DFT results

| compound | space group | system | functional | density of states N(E) averaged over approximately E$_{F}$ ± 0.2 eV [states/eV per atom] |
|---|---|---|---|---|
| (100)-oriented CrRu$_{2}$ surface | C2/m, No. 12 | 18.5 Å thick layer | HSEsol | 0.708 |